Calculated properties

rhombohedral aluminum carbide (R$\bar{3}$m) by r²SCAN → crystal density 2.99 g/cm^3, energy above the convex hull of competing phases -224 meV/atom, cohesion energy 5.54 eV atom⁻¹; vs experimental value: density = 2.95 g/cm³ (hexagonal, 298 K)
ZrV3O9 (Cc) by r2SCAN+U (remark: the magnetic order is undecided) → largest local moment 0.58 Bohr magnetons, magnetisation μ$_{0M}$ 0.05 T, magnetic energy difference ΔE = E$_{other}$ − E$_{FM}$ (lowest-energy other order) 0.0 meV per magnetic atom